- PtCo3GeSi3 (space group R3): DFT-PBE theoretical density 8.998 g cm⁻³, average nearest-neighbor distance 2.382 Å, lattice parameter a 6.463 Å, lattice parameter c 8.094 Å, average distance from the Pt site to its 13 nearest neighbors 2.661 Å
- AlGaZnO4 (space group R3m): DFT-PBE (remark: doubtful) harmonic mean of the directional hole effective masses 1.201 m_e